Calculated properties

Q: What does CCSD(T)//ωB97X-D3(BJ) give for gaseous GaMe3(OMe2) (name: (dimethyl ether)trimethylgallium) (remark: not checked against measurements; the ion is at best metastable)?
A: The VDE of the anionic complex of weakly interacting fragments is 0.77 eV.